With r²SCAN+U+rVV10, we obtain for CoSbF6 (R-3) a mass density of 4.56 g/cm3 and an energy relative to the most stable decomposition products of 39 meV atom⁻¹. Calculations on Sc3GaO4 (P4/mmm) with DFT-r2SCAN yield a mass density of 4.12 g/cm3, an energy relative to the most stable decomposition products of 374 meV atom⁻¹, a cohesive energy of 6.21 eV per atom and a DOS at E_F of 0.09 per eV per atom. Calculations on Ba8Mo8O23 (P4/mmm) with DFT-r2SCAN yield a mass density of 6.94 g/cm3, an energy relative to the most stable decomposition products of 51 meV atom⁻¹, a cohesive energy of 5.81 eV per atom and a DOS at E_F of 0.26 per eV per atom. Calculations on La2WO5(O2) (P212121) with r²SCAN+rVV10 yield a mass density of 7.41 g/cm3, an energy relative to the most stable decomposition products of 78 meV atom⁻¹ and a cohesive energy of 6.59 eV per atom. When WS2 (P63/mmc) is measured, the density is 7.4 g/cm³ and the cohesive energy is 5.78 eV per atom. Calculations on tungsten disulfide (WS2) (Pnma) with DFT-r2SCAN yield a mass density of 7.08 g/cm3, an energy relative to the most stable decomposition products of 174 meV atom⁻¹, a cohesive energy of 5.35 eV per atom and a DOS at E_F of 0.35 per eV per atom. Calculations on Cr2Si (C2/m) with DFT-r2SCAN yield a mass density of 6.15 g/cm3, an energy relative to the most stable decomposition products of 63 meV atom⁻¹, a cohesive energy of 4.02 eV per atom and a DOS at E_F of 0.62 per eV per atom. With DFT-r2SCAN, we obtain for Al2O2(O2) (P-1) a mass density of 3.73 g/cm3 and a cohesive energy of 5.59 eV per atom. With r²SCAN+rVV10, we obtain for Er(OH)Se (P21/m) a mass density of 6.85 g/cm3 and an energy relative to the most stable decomposition products of -14 meV atom⁻¹. Calculations on HfRuTaO7 (Pna21) with r²SCAN+rVV10 yield a mass density of 8.16 g/cm3, an energy relative to the most stable decomposition products of 70 meV atom⁻¹ and a cohesive energy of 6.73 eV per atom. Calculations on NiAu4S3 (P1) with r²SCAN+rVV10 yield a mass density of 11.38 g/cm3, an energy relative to the most stable decomposition products of 130 meV atom⁻¹, a cohesive energy of 3.74 eV per atom and a DOS at E_F of 0.38 per eV per atom. Calculations on ZrC2O5 (P-1) with HSE06+D3 yield a mass density of 3.07 g/cm3. Calculations on Sr8Ni4O15 (Pmmm) with r²SCAN+U yield a mass density of 5.45 g/cm3, an energy relative to the most stable decomposition products of 27 meV atom⁻¹ and a DOS at E_F of 0.31 per eV per atom. When Sc2O3 (Ia-3) is measured, the cohesive energy is 7.07 eV per atom (heats of formation). When Sc2O3 (body-centred cubic, Ia-3) is measured, the density is 3.864 g/cm³. With DFT-r2SCAN, we obtain for scandia (Sc2O3) (R-3c) a mass density of 3.92 g/cm3, an energy relative to the most stable decomposition products of 37 meV atom⁻¹ and a cohesive energy of 7.14 eV per atom. Calculations on Hf2Te5 (P21/m) with DFT-r2SCAN yield a mass density of 7.37 g/cm3, an energy relative to the most stable decomposition products of 26 meV atom⁻¹ and a cohesive energy of 4.27 eV per atom. With r²SCAN+rVV10, we obtain for MgSbTe (P-3m1) a mass density of 4.45 g/cm3, an energy relative to the most stable decomposition products of 132 meV atom⁻¹, a cohesive energy of 2.93 eV per atom and a DOS at E_F of 0.00 per eV per atom. Calculations on Cd2SnAs2 (P-3m1) with r²SCAN+rVV10 yield a mass density of 6.80 g/cm3, an energy relative to the most stable decomposition products of 61 meV atom⁻¹, a cohesive energy of 2.54 eV per atom and a DOS at E_F of 0.04 per eV per atom. Calculations on Ga2B3 (P-1) with DFT-r2SCAN yield a mass density of 4.63 g/cm3, an energy relative to the most stable decomposition products of 69 meV atom⁻¹, a cohesive energy of 4.78 eV per atom and a DOS at E_F of 0.14 per eV per atom. With DFT-r2SCAN, we obtain for LiTa3Ir3AlSn2 (Imm2) a mass density of 13.11 g/cm3, an energy relative to the most stable decomposition products of 5 meV atom⁻¹ and a cohesive energy of 6.33 eV per atom. Calculations on Cr2VO5 (P21/c) with r²SCAN+U yield a mass density of 4.99 g/cm3 and an energy relative to the most stable decomposition products of 17 meV atom⁻¹. With r²SCAN+rVV10, we obtain for CoAl2Se4 (P-42m) a mass density of 4.15 g/cm3, an energy relative to the most stable decomposition products of 110 meV atom⁻¹ and a cohesive energy of 4.01 eV per atom. Calculations on indium manganite (MnInO3) (Cc) with DFT-r2SCAN yield a mass density of 6.41 g/cm3, a cohesive energy of 4.74 eV per atom and a DOS at E_F of 0.049 per eV per atom. Calculations on BaCu3PSe5 (P-1) with DFT-r2SCAN yield a mass density of 5.28 g/cm3, an energy relative to the most stable decomposition products of 34 meV atom⁻¹, a cohesive energy of 3.64 eV per atom and a DOS at E_F of 0.30 per eV per atom. With DFT-r2SCAN, we obtain for Mn2Pd2B (Cmmm) a mass density of 7.95 g/cm3, a cohesive energy of 4.33 eV per atom and a DOS at E_F of 0.395 per eV per atom. Calculations on KLaNiN2 (P2/m) with DFT-r2SCAN yield a mass density of 4.45 g/cm3, an energy relative to the most stable decomposition products of 71 meV atom⁻¹, a cohesive energy of 4.44 eV per atom and a DOS at E_F of 0.36 per eV per atom. With r²SCAN+rVV10, we obtain for NiSi2S5 (Pnma) a mass density of 2.84 g/cm3, an energy relative to the most stable decomposition products of 47 meV atom⁻¹ and a cohesive energy of 4.39 eV per atom. With DFT-r2SCAN, we obtain for SrCrSnAs2 (R3m) a mass density of 5.30 g/cm3, an energy relative to the most stable decomposition products of 182 meV atom⁻¹, a cohesive energy of 3.37 eV per atom and a DOS at E_F of 0.42 per eV per atom. With r²SCAN+rVV10, we obtain for AsTeCl (R3m) a mass density of 4.87 g/cm3, an energy relative to the most stable decomposition products of 2 meV atom⁻¹ and a cohesive energy of 2.70 eV per atom. With DFT-r2SCAN, we obtain for W2MnCoB2 (Pmn21) a mass density of 13.39 g/cm3, an energy relative to the most stable decomposition products of 51 meV atom⁻¹, a cohesive energy of 6.39 eV per atom and a DOS at E_F of 0.36 per eV per atom. Calculations on BiCu4O4 (P4/mmm) with r²SCAN+rVV10 yield a mass density of 8.14 g/cm3, an energy relative to the most stable decomposition products of 82 meV atom⁻¹, a cohesive energy of 4.13 eV per atom and a DOS at E_F of 0.16 per eV per atom. Calculations on CoAu2Te5 (P-1) with r²SCAN+rVV10 yield a mass density of 8.41 g/cm3, an energy relative to the most stable decomposition products of 40 meV atom⁻¹, a cohesive energy of 3.22 eV per atom and a DOS at E_F of 0.25 per eV per atom. Calculations on HfTiCrMn3 (R3m) with DFT-r2SCAN yield a mass density of 8.30 g/cm3, an energy relative to the most stable decomposition products of 8 meV atom⁻¹, a cohesive energy of 4.17 eV per atom and a DOS at E_F of 0.47 per eV per atom. With DFT-r2SCAN, we obtain for SrLaTi2O5F (Pmc21) a mass density of 5.55 g/cm3, an energy relative to the most stable decomposition products of 92 meV atom⁻¹, a cohesive energy of 6.48 eV per atom and a DOS at E_F of 0.10 per eV per atom.